{"compound": "rutile cell of 8 TiO2 formula units in which hafnium replaces 5 of the titanium atoms", "system": "one quasi-random cell, stress-free, space group Imm2", "method": "GGA-PBEsol", "remark": "not checked against measurements", "min. optical phonon freq. at Γ (24 atoms/cell, no NAC) [1/cm]": 58, "highest Γ-point optical phonon frequency (24-atom cell, without LO-TO splitting) [1/cm]": 808}
{"compound": "single Cr atom on freestanding graphene containing a 21.8° tilt grain boundary composed of 5-7 rings", "method": "RPBE on r²SCAN+rVV10 geometries", "remark": "the same calculation in r2SCAN+rVV10 missed its lab check", "depth of the deepest binding site below the free-atom energy (positive if bound) [eV]": 0.22, "transition-state energy for penetration relative to the free atom [eV]": 4.06, "most favourable site energy, adatom on the perfect sheet taken as zero [eV]": -0.27, "energy relative to an adatom on the pristine sheet at the transition state for passing through [eV]": 4.02}